Simulation summary

## NbFeSb (space group F-43m), 57Fe Mössbauer spectrum
r2SCAN results
Fe isomer shift δ (vs. α-Fe): 0.03 mm/s
ΔE_Q(Fe): 0.00 mm/s

## C4H8MgN2O8S (space group P-1, No. 2)
r2SCAN+rVV10 shifted to the HSE06 gap results
589 nm refractive index along an indicatrix axis inclined at 40° to b: 1.55
refractive index at 589 nm for light polarized along a: 1.70
refractive index (589 nm, 14° from c): 1.82